First-principles data

Compound	Space group	System	Method	Remark	Oxygen adsorption energy ΔE_ads per adatom (referenced to ½ O2, negative if favorable, without zero-point correction) [eV]
titanium disilicide (TiSi2)	Fddd, orthorhombic	freestanding 1.24-nm-thick (010)-oriented thin film, with a the shortest axis and c the longest, 18 atomic layers, both faces Si-terminated and cut 0.72 Å above the next Ti layer, with 4.9 O atoms/nm² adsorbed in an ordered layer on the top face	RPBE on rescaled r²SCAN geometries	not checked against measurements	-3.71